Calculated properties

Compound & Space group & Case & Functional & Remark & Result \\
\hline
corundum (Al2O3) & - & substitutional lanthanum impurity at the aluminum site neighboring a substitutional magnesium impurity at the aluminum site, net charge -1 e & DFT-r2SCAN & - & net Bader charge of one aluminum atom located 4.1 Å from the centre of the defect 2.51 e \\
bare Al(111) & - & surface Al atom (bonded to 6 Al, and to Cl and Ta of the adsorbate; 0.4 Å above the adsorbate-free surface's top heavy atom) beside intact adsorbed TaCl5, coverage 0.91 per nm² & r2SCAN on r2SCAN+rVV10 geometries & - & Al Bader charge (ground state) 0.70 e; Q_Bader of Al (final state, incl. core-hole charge) -0.50 e \\
amorphous Al2O3 layer between (110)-oriented tungsten electrodes with an additional 6.2 oxygen atoms per square nanometre & - & Al atom (bonded to 4 O at 1.83 to 1.92 Å and 1 W at 3.22 Å; 2.0 Å from the defect's centre; 2.8 Å into the amorphous Al2O3 from the electrode's outer plane) at an O vacancy (1.4 Å outside the electrode's outer plane) in a stack & DFT-r2SCAN & one small model of the interface; the stack has a lower, rebuilt form & Al Bader charge (ground state) 2.45 e; on-site electron population difference, core-hole state minus ground state, in bands within ~1 eV of EF 0.08 \\
clean CoSi2(111) with the surface stacking sequence Si/Co/Si & - & Al atom (in AlCl2; bonded to 2 Cl, and to Co of the surface) of reacted AlMeCl2 (split into AlCl2 (on Co) and CH3 (on Si)), θ = 0.91 nm⁻² & r2SCAN on r2SCAN+rVV10 geometries & other products may be lower & Al Bader charge (ground state) 2.13 e; Q_Bader of Al (final state, incl. core-hole charge) 1.39 e; Bader electrons gained by the adsorbate upon core-hole creation (overestimates the charge transfer) 1.51 \\
cubic Sc2O3 & No. 206 & substitutional aluminum impurity at the scandium site neighboring a substitutional zirconium impurity at the scandium site, charge +1, on the Sc site with 6 O at 2.12 Å and the Sc site with 6 O at 2.08 to 2.16 Å, atom: Al with 6 O at 1.94 to 2.01 Å, part of the defect & DFT-r2SCAN & - & net Bader charge on Al in the ground state 2.52 e \\
α-quartz SiO2(10-10) with 7.6 vicinal OH/nm² & - & Al atom (in C2H6Al; bonded to 2 C, and to 2 O of the surface) of the adsorbed product of the step O-H* + AlMe3 → O-AlMe2* + CH4, θ = 0.76 nm⁻² & r2SCAN on r2SCAN+rVV10 geometries & the product may have lower forms & Al Bader charge (ground state) 2.37 e; Q_Bader of Al (final state, incl. core-hole charge) 2.56 e; Bader electrons gained by the adsorbate upon core-hole creation (overestimates the charge transfer) 0.22 \\